DFT results

1. ZrSnPtSeS5 (Cm): HSE (remark: doubtful: it includes the strain energy of another functional's geometry) mixing energy relative to ZrSnPtS6 and ZrSnPtSe6 in the Cm structure -3.222 meV per atom
2. ZrSnPtSe5S (Cm): MACE-MPA-0 (machine-learned potential) (remark: doubtful: it includes the strain energy of another functional's geometry) mixing energy relative to ZrSnPtS6 and ZrSnPtSe6 in the Cm structure 5.168 meV per atom